First-principles data

Ba3 Mn2 O9 Pu1 (No. 164)
functional: hybrid DFT (HSE06)
sizes of the largest moments within atomic spheres (Mn): 3.49 μB
sizes of the largest moments within atomic spheres (Pu): 2.52 μB
sizes of the largest moments within atomic spheres (O): 0.11 μB

C$_{24}$H$_{31}$KN$_{4}$O$_{16}$ (No. 2)
functional: r²SCAN+rVV10
energy above hull: 407 meV/atom
cohesive energy: 4.57 eV/atom
density: 1.58 g/cm³